DFT results

formula, case, method, remark, energy change on moving the solute from its most stable bulk Ru site to the most stable segregation site (negative if bound) [eV]
Ta at the symmetric (10-12)[1-210] tilt GB in Ru (hcp), with 1.46 solute atoms per square nanometre, DFT-PBEsol, the same calculation in r2SCAN missed its lab check, -0.56